InAs₁₋ₓPₓ (x = 0.5625)/InAs₁₋ₓPₓ (x = 0.375) heterostructure (substrate: InP(001)) by HSE06+SOC -> electron barrier from the first layer into the second -0.087 eV, hole barrier from the first layer into the second -0.112 eV, theoretical first layer's gap 0.896 eV, theoretical second layer's gap 0.697 eV
AgTaₓNb₁₋ₓO₃ (x = 0.25)/Ba₀.₅Ca₀.₅Sn₀.₂₅Ge₀.₇₅O₃ heterostructure (substrate: AgTa₀.₂₅Nb₀.₇₅O₃(001)) by a dielectric-dependent hybrid+SOC (remark: this method failed a lab check: barrier for electrons) -> electron barrier from the first layer into the second -0.422 eV